DFT results

| compound | case | method | remark | result |
|---|---|---|---|---|
| *SiHBr3 → *SiHBr2 + *Br over W(110) | - | r²SCAN+rVV10//rev-vdW-DF2 | the same calculation in rev-vdW-DF2 missed its lab check; it probably has a faster way to split | activation barrier from the adsorbed reactant 0.10 eV; energy of the transition state relative to the gas-phase reactant -0.95 eV |
| amorphous SiO2 containing 1.4 free OH per nm² | top Si atom (originally bonded to 4 O) carrying 2 CH3COO (the surface has 2 H on its O atoms), surface area of 1.45 nm² per cell | r²SCAN+rVV10 | a state may be metastable; another Si also takes a fifth neighbour, which the equation doesn't show; one patch of a glass that a learned potential made; the site is in a strained three-membered ring; the surface is metastable, as it has a lower form | outward displacement of the Si atom 0.85 Å; number of the Si atom's remaining bonds to the surface 1 |
| single Zn atom on freestanding 1T-TiS2 monolayer with one S vacancy in the top S layer | at the top of the penetration barrier | r²SCAN+rVV10 | the spin state depends on the k-mesh | Hirshfeld moment of Zn 0.26 μB; net spin moment 4 μB |
| a 2-atom Co cluster on bare rutile TiO2(110) | lowest flat-lying form | r²SCAN+rVV10 | an atom lies within the surface; the lowest form lies wholly beneath the top layer; depends on the slab's thickness | shortest Co-Co distance within the cluster 3.05 Å; shortest distance to a surface O atom 1.98 Å; net Bader charge on the cluster 1.95 e; net Hirshfeld spin moment on the cluster 3.8 μB; adhesion energy against the free cluster frozen in this shape (positive if bound) 5.44 eV |